{"compound": "wurtzite Zn0.67Mg0.33O doped with Zr (2.08% of cation sites), charge-compensated by cation vacancies (2.08% of cation sites)", "system": "unstressed, disorder represented by a single Zn30Mg16ZrO48 quasirandom cell", "method": "r²SCAN+rVV10", "effective coordination number of Zn": 4.0, "mean bond length of Zn [Å]": 1.971, "effective coordination number of Mg": 4.0, "mean bond length of Mg [Å]": 1.964, "effective coordination number of Zr": 4.7, "mean bond length of Zr [Å]": 2.036}
{"compound": "ferroelectric Pca2_1 Hf0.5Zr0.5O2(001) film sandwiched between W(110) electrodes under short-circuit conditions", "system": "8 cation layers thick, ordered alloy, bcc W strained to match the film, abrupt interfaces, single domain, polarization relative to cubic fluorite, 1/6 extra O per outermost cation at the top interface, P pointing toward that interface", "method": "PBEsol on r²SCAN+rVV10 geometries", "remark": "the same calculation in HSE06 missed its lab check", "electron barrier (interface that the polarization points away from) [eV]": 1.37, "electron barrier (interface that the polarization points toward) [eV]": 1.60, "hole barrier (interface that the polarization points away from) [eV]": 2.68, "hole barrier (interface that the polarization points toward) [eV]": 2.44}
{"compound": "bare NiSi(010), in the setting Pnma, whose b is the shortest axis", "system": "O atom (bonded to C; O-C 1.16 Å) of intact adsorbed Co(CO)3(NO), coverage 0.89 per nm²", "method": "r²SCAN ΔSCF on r²SCAN+rVV10 geometries", "remark": "its lab check passed, but had no case like this; the thin slab distorts; the surface is metastable, as it has a lower form; partly dissociated, with a bond stretched by over 18%; a bond of the surface opens", "core-level O 1s binding energy (from the Fermi level, calibrated to one measured line) [eV]": 531.69}
{"compound": "zinc blende BP", "system": "La on the B site (LaB), under the most favourable growth conditions for the dopant, Δμ_La = -3.45 eV and Δμ_B = -0.79 eV relative to the elemental phases", "method": "r²SCAN with HSE06 band edges", "remark": "not converged with the cell's size; an unsure finite-size correction; not checked against measurements", "formation energy with Fermi level at valence band top (charge +2) [eV]": 8.90}
{"compound": "cubic TiN", "space_group": "Fm-3m, no. 225", "system": "unsupported (111) film with a thickness of 3.06 nm, made, 25-atomic-layer slab with two Ti-terminated surfaces", "method": "PBEsol on rescaled r²SCAN geometries", "density of states at the Fermi level [states/(eV atom)]": 0.423}
{"compound": "amorphous InGaZnO4 of low density (5.53 g/cm³)", "system": "O atom (bonded to 3 In and 1 Zn at 1.96 to 2.30 Å), defect-free, quenched sample 1", "method": "LAK on r²SCAN geometries", "remark": "such values missed their lab check; a learned potential made the glass", "quadrupole coupling C_Q of ¹⁷O [MHz]": 2.91}
{"compound": "wurtzite AlN co-doped with 12.5% Mg and 12.5% Zr on the cation sublattice, with the dopants restricted to every other basal plane", "system": "Al36Mg6Zr6N48 supercell, zero stress, monodomain", "method": "DFT-HSE06", "remark": "not checked against measurements", "piezoelectric constant e33 [C/m²]": 1.80, "piezoelectric constant e31 [C/m²]": -0.61, "piezoelectric constant e15 [C/m²]": -0.37, "piezoelectric constant e31,f of a clamped film [C/m²]": -1.36}
{"compound": "SiO2 on the polar planes of SiC (4H polytype)", "system": "Si atom (bonded to 3 O at 1.62 to 1.69 Å and 1 C at 1.85 Å; 2.6 Å from the defect's centre; 0.9 Å into the amorphous SiO2 from the interface at the C face (000-1) of 4H-SiC) at an O vacancy (charge +2; 1.7 Å into the amorphous SiO2 from the interface at the C face (000-1) of 4H-SiC) in a stack", "method": "HSE06 ΔSCF", "remark": "atoms' shifts narrowly missed their lab check; one small model of the interface; the frozen core made Si's shifts 12% too large in test molecules", "core-level Si 2p binding-energy shift (relative to the same atom without the defect) [eV]": 0.61}
{"compound": "missing oxygen atom in amorphous In-Ga-Zn oxide with In, Ga and Zn in the atomic ratio 1:4:1", "system": "N = 174 atoms, sample 5", "method": "DD-PBE0", "remark": "a learned potential made the glass; not checked against measurements; the highest saddle's energy is only estimated", "long-range migration barrier from the deepest site (charge +2) [eV]": 1.71}
{"compound": "freestanding Hf0.5Zr0.5O2 membrane with (010) faces and 8 cation layers, derived from the polar oIII polymorph (Pca2_1)", "system": "P_s along c, interleaved Hf and Zr atomic layers, double-sided H2O adsorption, 2 per side per 27 Å² cell", "method": "HSE06 on r²SCAN+rVV10 geometries", "remark": "not checked against measurements; sensitive to the arrangement of H", "magnitude of the difference between its faces' vacuum levels [eV]": 0.00, "change in ionisation energy from the bare film (from the bulk band edge, mean of both faces) [eV]": -0.65}
{"compound": "the reaction CHCHO* → C2H2* + O* on Ru(0001)", "method": "harmonic transition-state theory on RPBE//rev-vdW-DF2", "log10 of the forward rate constant in s⁻¹ (200 °C)": 0.9, "log10 of the forward rate constant in s⁻¹ (300 °C)": 2.9, "log10 of the forward rate constant in s⁻¹ (400 °C)": 4.4, "log10 of the backward rate constant in s⁻¹ (300 °C, per site at unit coverages)": -4.9}
{"compound": "4H-SiC", "system": "Ru interstitial defect (Ru(i)), 4H host, defect charge -2", "method": "DFT-r2SCAN", "remark": "such values missed their lab check; the frozen core may make Si's shifts 10 to 20% too large", "initial-state Si 2p binding-energy shift from the perfect crystal (mean over 4 atoms 2.3 Å from the defect's centre, the lower in value of 2 sorts there) [eV]": -0.85, "initial-state Si 2p binding-energy shift from the perfect crystal (mean over 2 atoms 2.3 Å from the defect's centre, the higher in value of 2 sorts there) [eV]": -0.81, "initial-state Si 2p binding-energy shift from the perfect crystal (mean over 3 atoms 3.8 Å from the defect's centre) [eV]": -1.08, "initial-state Si 2p binding-energy shift from the perfect crystal (one atom 3.9 Å from the defect's centre) [eV]": -1.02}
{"compound": "PtSi", "space_group": "Pnma", "system": "randomly placed Pt atoms on Si sites, 12.0 per 100 lattice sites, or 24% of the Si sites", "method": "r²SCAN on PBEsol geometries", "remark": "the perfect host distorts too; the lattice partly rebuilt itself on relaxing; a cell changed shape, which a film might not allow", "rough share of the projected density of states at the Fermi level (on Si) [%]": 11, "rough share of the projected density of states at the Fermi level (on Pt) [%]": 89}
{"compound": "rutile polymorph of TiO2", "system": "(110) film strained 25% of the way to the lattice of RhO2, space group Cmmm, the ideal rutile cell's axes a ≤ b, single domain at 0 K and fixed strain", "method": "DFT (LDA)", "remark": "the same calculation in r2SCAN+rVV10 missed its lab check; undoped rutile TiO2 comes out much too soft", "mean static permittivity": 342, "static permittivity normal to the film": 274, "static permittivity along a": 235, "static permittivity along b": 235, "static permittivity along c": 560}
{"compound": "the reaction Al(C2H5)3Cl* → Al(C2H5)2Cl* + C2H5* on Al-terminated θ-CuAl2(001)", "method": "rev-vdW-DF2", "remark": "this method puts whole depositions too far uphill", "reaction energy (each species adsorbed separately) [eV]": -0.54}
{"compound": "diamond cubic Si", "space_group": "Fd-3m, no. 227", "system": "pair made of Sn at a substitutional site and interstitial Si (Sn(Si)–Si(i)), +1 charge state, S = 1/2, symmetry close to Cs", "method": "DFT-HSE06", "remark": "this charge is never the stable one", "net spin on all the Si atoms [electrons]": 0.98, "net spin on all the Sn atoms [electrons]": 0.01}
{"compound": "β-Si3N4", "space_group": "P63/m, no. 176", "system": "Y on the Si site (YSi), charge 0, spin 1/2, about Cs symmetry, nucleus: N with 3 Si at 1.75 to 1.78 Å, 2.84 Å from the atom with the most spin, mean of 2 alike", "method": "DFT-HSE06", "principal ¹⁴N hyperfine value (smallest in size) [MHz]": 2.07, "principal ¹⁴N hyperfine value (middle in size) [MHz]": 2.08, "principal ¹⁴N hyperfine value (largest in size) [MHz]": 18.1, "core-polarization part of the isotropic ¹⁴N hyperfine coupling [MHz]": -5.20}
{"compound": "amorphous Ga-Zn oxide (Ga:Zn = 1:5)", "system": "O atom (neighbours Zn at 1.89 Å (which has 3 O), Zn at 1.99 Å (3 O), Zn at 1.99 Å (4 O), Zn at 2.05 Å (4 O); 2.97 Å from the defect) at an O vacancy (charge +1; the missing O was bonded to 5 Zn; nearest metals Zn at 2.2 Å, Zn at 2.2 Å, Zn at 2.3 Å, Zn at 2.4 Å and Zn at 2.7 Å)", "method": "HSE06 on r²SCAN geometries", "remark": "a learned potential made the glass; it may ionize in a larger cell; this form is never the stable one in HSE06", "net s spin on the atom (in its PAW sphere) [electrons]": 0.009, "net p spin on the atom (in its PAW sphere) [electrons]": 0.044}
{"compound": "Si4O5N2 film on the Si(001) substrate", "system": "Si atom (bonded to 2 O at 1.60 to 1.61 Å and 2 N at 1.73 to 1.86 Å; 2.2 Å from the defect's centre; 2.0 Å into the amorphous Si4O5N2 from the interface) at interstitial H (charge +1; at the interface) in a stack", "method": "DFT-HSE06", "remark": "one small model of the interface", "intrinsic-atomic-orbital (IAO) charge of Si (ground state) [e]": 1.68}
{"compound": "single oxygen atom adsorbed on a suspended InSe monolayer", "method": "DFT-HSE06", "remark": "the same atoms are lower as another defect; such sites, shapes and spins missed their lab check", "height of the O atom above the sheet's outer atomic plane (charge +1) [Å]": 0.31, "Bader charge of the O atom (charge +1) [e]": -1.13, "net spin moment (charge 0) [μB]": 0.0, "distance from the O atom to its nearest neighbour, Se (charge 0) [Å]": 1.74, "height of the O atom above the sheet's outer atomic plane (charge 0) [Å]": 0.34, "Bader charge of the O atom (charge 0) [e]": -1.13}
{"compound": "a-MoO3 surface (4.1 OH nm⁻²) representing the native oxide of molybdenum", "system": "reaction O-H* + Hf(NMe2)4 → O-Hf(NMe2)3* + HNMe2 (Hf(NMe2)4 = tetrakis(dimethylamido)hafnium) at a full inhibitor layer of acetic acid (bound by AcOH + OH* → C2H3O2* + H2O; 4.1 per nm²), less one molecule per cell,, slab cell with a surface area of 1.46 nm²", "method": "rev-vdW-DF2//r²SCAN+rVV10", "remark": "not checked against measurements; a structure isn't fully relaxed; one patch of a glass that a learned potential made; the reference layer relaxed to a lower form", "reaction energy (from the separated reactants to the separated products) [eV]": -1.78}
{"compound": "a 2-atom Ir cluster on Ta(110)", "system": "lowest form found, unreacted with the surface", "method": "DFT-PBEsol", "remark": "the same calculation in r2SCAN+rVV10 missed its lab check", "binding energy per atom against isolated adatoms (positive if bound) [eV]": -0.14, "energy to detach one atom as an isolated adatom [eV]": -0.28, "energy per atom relative to the bulk metal [eV]": -0.43, "binding energy per atom against free atoms (positive if bound) [eV]": 8.81}
{"compound": "amorphous SiO2 with 4.1 OH per nm²", "system": "reaction [C11H19O2]* + Hf(NMe2)4 → NMe2* + [C11H19O2]Hf(NMe2)3 (Hf(NMe2)4 = tetrakis(dimethylamido)hafnium) at a full inhibitor layer of 2,2,6,6-tetramethyl-3,5-heptanedione (enol) (bound by Hthd + OH* → C11H19O2* + H2O; 1.4 per nm²), 1.45 nm² cell", "method": "optB88-vdW//r²SCAN+rVV10", "remark": "not checked against measurements; a higher saddle may lie on the way; one patch of a glass that a learned potential made; the reference layer relaxed to a lower form; the slab has a lower form", "transition-state energy (relative to the separated reactants) [eV]": 2.07, "activation barrier (from the adsorbed state) [eV]": 3.23}
{"compound": "bare Cu(111) vs. methylated a-SiO2 as a SiOCH model (2.8 nm⁻² Si-CH3, 1.4 nm⁻² OH)", "system": "initial uptake of RuO4 after the inhibitor 1,2,4-triazole (100 Pa; a full layer wherever it stays), 10 Pa precursor partial pressure", "method": "transition-state theory on rev-vdW-DF2//r²SCAN+rVV10 (no better than guessing on published processes)", "remark": "this method missed its lab check on sticking probabilities; first steps on ideal surfaces, not a film's selectivity; one patch of a glass that a learned potential made; the limits are for a further step that takes 1 s or no time; the slab may have a lower form; this approach missed its lab check on selectivity; uptake on Cu(111) is rough; uptake on SiOCH may be too low", "lower limit of log10 of the uptake rate on Cu(111) over that on SiOCH (350 °C)": 3.6, "upper limit of log10 of the uptake rate on Cu(111) over that on SiOCH (350 °C)": 5.8}